First-principles data

| crystal | symmetry | case | method | remark | mean electron mass [electron masses] |
|---|---|---|---|---|---|
| LiHP2O6 | #155 | - | PBE+D3(BJ) | - | 0.39 |
| ordered Cd0.5Zn0.5Se | #160 | - | AM05 | - | 0.08 |
| BaB2S4 | #9 | +2.4% equibiaxial strain in (100), other strain components zero | RPBE | - | 1.18 |
| ScGaAlN3 | I4mm | -1.5% uniaxial strain along [110] | GGA-PBE | doubtful | 0.26 |
| InGaAl2P4 | #6 | -1.5% uniaxial strain parallel to [010] | GGA-PBEsol | doubtful | 0.34 |
| In2Sc5N7 | #119 | - | GGA-PBEsol | - | 0.36 |
| Mg2HgS2Se | #156 | - | GGA-PBEsol | - | 0.11 |
| cubic BSb | - | - | r²SCAN | - | 0.31 |
| rosiaite-type PbSb2O6 | - | - | RPBE | - | 0.41 |
| ordered ZnSe0.25S0.75 | #215 | - | revPBE+D3(BJ) | - | 0.17 |
| Na2BiNbO6 | #146 | - | LDA | - | 0.51 |
| Ba2ZnN2 | I4/mmm | - | GGA-PBEsol | doubtful | 0.93 |
| Cu2PbO2 | #15 | -2.25% equibiaxial strain in (001) | GGA-PBE | - | 0.41 |
| La2ScFeO6 | R-3 | - | r²SCAN | doubtful | 1.96 |
| PbCdSe2 | #156 | under 2 GPa | GGA-PBE | - | 0.35 |
| In5Al2N7 | #5 | +1.6% equibiaxial strain in (001), other strain components zero | rev-vdW-DF2 | - | 0.07 |